Computed values

Q: What does HSE06+D3(BJ) give for ZrPt3S4Se4 (P3m1) (remark: doubtful: the cell and its end members may not have kept one structure)?
A: The alloy formation enthalpy from the P3m1 parent compounds PtSSe and ZrSSe is 79.11 meV per atom.